With DFT-r2SCAN, we obtain for Hf segregated at the Σ5 (210)[001] symmetric tilt grain boundary in fcc Rh (solute swapped for a Rh atom 3.6 Å from the plane of the boundary, one per 0.81 nm² of boundary area) (remark: this method missed its lab check) a solute segregation energy, referenced to a substitutional site in bulk Rh (negative values favour segregation) of 0.05 eV.